Formula & Space group & observed & Theory & Remark & ΔH_f [eV per atom] \\
\hline
Ta4WMoC6 & P3m1 & - & TPSS & doubtful: it includes the strain energy of another functional's geometry & -0.42 \\
MgSnSi₂O₇ & C2 & - & LDA & doubtful: it includes the strain energy of another functional's geometry & -2.76 \\
Pt3P2Se2 & I213 & - & MACE-MPA-0 (machine-learned potential) & - & -0.29 \\
SrMg₂Bi₂ & P-3m1 & - & SevenNet-l3i5 (machine-learned potential) & - & -0.56 \\
WVB₂ & Pmm2 & - & PBE & - & -0.14 \\
In₂Te₅ & I4/m & In2Te5 (phase not stated): formation enthalpy -45.8 kcal/mol (298 K) & r²SCAN+D3(BJ) & doubtful: it includes the strain energy of another functional's geometry & -0.31 \\
NiZnSn₂ & P-3m1 & - & PBE & - & -0.14 \\
MgGeO₃ & Cm & MgGeO3 (phase not stated): formation enthalpy -1208.3 kJ/mol, or -2.5046 eV/atom (298 K) & PBEsol & doubtful: it includes the strain energy of another functional's geometry & -1.99 \\